DFT results

Ti(N(CH3)2)4 adsorbed on Si-terminated C54-TiSi2(111) precovered with 3.9 N(CH3)2 per nm², 1.82 nm² cell; rev-vdW-DF2 (remark: the search may have missed a lower arrangement of the layer); longest Ti-N bond length within the adsorbate 1.94 Å; C-N bond length within the adsorbate 1.45 Å